We ran TPSS on orthorhombic PbSi₃C₂Ge₂ (space group Cmm2) (at 5 GPa) and found that its density of states within about 0.2 eV of the Fermi level is 0.246 states/eV per atom.
We ran optB88-vdW on γ''-FeN and found that its density of states within about 0.2 eV of the Fermi level is 0.639 states/eV per atom and its mean Fermi velocity is 3.708 10⁵ m/s.
When tetragonal Sr₂RuNbO₆ (space group I4/m) (-1.5% biaxial strain in the (001) plane) is calculated with r2SCAN meta-GGA, the density of states within about 0.2 eV of the Fermi level is 0.258 states/eV per atom, the spin polarisation near the Fermi level is -99.58 % and the largest spin moment on one atom is 0.613 μB.
When trigonal CrVBi₂ (space group P3̄m1) (+0.8% biaxial strain in the (0001) plane) is calculated with GGA-PBE, the density of states within about 0.2 eV of the Fermi level is 0.895 states/eV per atom, the spin polarisation near the Fermi level is 57.07 % and the largest spin moment on one atom is 3.004 μB.
When NiCu (space group P-6m2) (-2% biaxial strain in the (0001) plane) is calculated with GGA-PBE (remark: doubtful), the density of states within about 0.2 eV of the Fermi level is 1.185 states/eV per atom.
We ran LAK on tetragonal TiAgPt₂ (space group P4/mmm) and found that its density of states within about 0.2 eV of the Fermi level is 0.702 states/eV per atom, its mean Fermi velocity is 3.015 10⁵ m/s, its spin polarisation near the Fermi level is 71.73 % and its largest spin moment on one atom is 0.816 μB.
When dyscrasite (Ag₃Sb) (space group Pmm2) is calculated with PBE+D3(BJ), the density of states within about 0.2 eV of the Fermi level is 0.276 states/eV per atom and the mean Fermi velocity is 8.901 10⁵ m/s.
We ran optB86b-vdW on hexagonal InN (space group P6̄m2) and found that its density of states within about 0.2 eV of the Fermi level is 0.192 states/eV per atom and its mean Fermi velocity is 3.783 10⁵ m/s.
When orthorhombic Ga (space group Cmce) (+1% biaxial strain in the (100) plane) is calculated with LAK (remark: doubtful), the density of states within about 0.2 eV of the Fermi level is 0.150 states/eV per atom.
Experiment gives CoFe (Pm-3m) an ordered moment of 3.05 μB (ordered CsCl type, for Fe, approximate). When CoFe (space group Pm-3m) is calculated with PW91, the density of states within about 0.2 eV of the Fermi level is 0.773 states/eV per atom, the mean Fermi velocity is 3.699 10⁵ m/s, the spin polarisation near the Fermi level is -60.36 % and the largest spin moment on one atom is 2.667 μB.
When C15 YAl₂ is calculated with SCAN, the density of states within about 0.2 eV of the Fermi level is 0.528 states/eV per atom.
When monoclinic RuNi₃Ge₄ (space group Pm) is calculated with GGA-PBE, the density of states within about 0.2 eV of the Fermi level is 0.290 states/eV per atom.